DFT results

- bare Mo(110), reaction MoOCl4 → MoOCl3* + Cl* at a full inhibitor layer of butanal (bound by butanal → C4H7O* + ½ H2; 5.9 per nm²), 1.54 nm² cell: r2SCAN+rVV10 (remark: an unconfirmed saddle; the inhibitors move aside, over an unknown barrier) Bader atomic charge of the Cl atom taking part in the reaction, at the transition state -0.66 e
- hydroxylated α-Al2O3(0001), with 15.3 bridging OH per nm², etch step *Al + *OH + HCl(g) + H2O(g) → *Al-Cl + H2O(g) + H2O(g) (HCl turning OH into H2O, with H2O as the proton's relay), 1.37 nm² cell: r2SCAN+rVV10 (remark: the saddle covers only a later part of the step; the saddle may be that of another motion) qTS(Cl) of the reacting atom (Bader) -0.77 e
- (10-14) surface of MgCl2, ligand transfer Cl* + Hacac → acac* + HCl, which hands acac to a top Mg atom (originally bonded to 5 Cl), surface unit cell of 1.56 nm²: r2SCAN+rVV10 (remark: the saddle may be that of another motion) qTS(Cl) of the reacting atom (Bader) -0.34 e, qTS(H) of the reacting atom (Bader) 0.34 e, qTS(O) of the reacting atom (Bader) -1.33 e
- (001) surface of CuCl2, ligand transfer Cl* + Zn(C2H5)2 → C2H5* + ZnCl(C2H5), which hands C2H5 to a top Cu atom (originally bonded to 4 Cl), surface unit cell of 1.67 nm²: r2SCAN+rVV10 (remark: a lower magnetic state may exist) qTS(Cl) of the reacting atom (Bader) -0.56 e, qTS(Zn) of the reacting atom (Bader) 0.92 e, qTS(C) of the reacting atom (Bader) -0.25 e
- otherwise hydrogen-covered 4H-SiC(0001), reaction SiH2Cl2(g) → SiH2Cl* + Cl* (dissociative adsorption) at two neighbouring top atoms (bare Si and bare Si), surface cell area 0.98 nm²: r2SCAN+rVV10 (remark: its electronic state is in doubt) Bader atomic charge Q(Cl) of the reacting atom in the transition-state structure -0.78 e
- Ta(110) with a terrace Cl coverage of 3.3 nm⁻², etch step *TaCl + *Cl → TaCl2(g) (the Ta is an adatom, and takes Cl from the terrace), surface unit cell of 1.23 nm²: r2SCAN+rVV10 qTS(Cl) of the reacting atom (Bader) -0.73 e
- Ag(111) with a terrace Cl coverage of 0.9 nm⁻², etch step *AgCl + *Cl → AgCl2(g) (the Ag is an adatom, and takes Cl from the terrace), surface unit cell of 1.15 nm²: r2SCAN+rVV10 (remark: the saddle may be that of another motion) qTS(Cl) of the reacting atom (Bader) -0.57 e
- Ir(111) with 5.9 Cl per nm² on its terrace, etch step *IrCl2 + *Cl → IrCl3(g) (the Ir is an adatom, and takes Cl from the terrace), 1.02 nm² cell: r2SCAN+rVV10 qTS(Cl) of the reacting atom (Bader) -0.35 e
- Nb(110) with a terrace Cl coverage of 0.8 nm⁻², etch step *NbCl3 + *Cl → NbCl4(g) (the Nb is an adatom, and takes Cl from the terrace), surface unit cell of 1.23 nm²: r2SCAN+rVV10 qTS(Cl) of the reacting atom (Bader) -0.75 e
- Ru(0001) with a terrace Cl coverage of 6.0 nm⁻², etch step *RuO + *Cl → RuOCl(g) (the Ru is an adatom, and takes Cl from the terrace), surface unit cell of 1.01 nm²: r2SCAN+rVV10 (remark: other bonds change too) qTS(Cl) of the reacting atom (Bader) -0.46 e
- Pt(111) with a terrace Cl coverage of 5.6 nm⁻², etch step *PtCl + *Cl → PtCl2(g) (the Pt is an adatom, and takes Cl from the terrace), surface unit cell of 1.07 nm²: r2SCAN+rVV10 (remark: its electronic state is in doubt; the saddle may be that of another motion) qTS(Cl) of the reacting atom (Bader) -0.32 e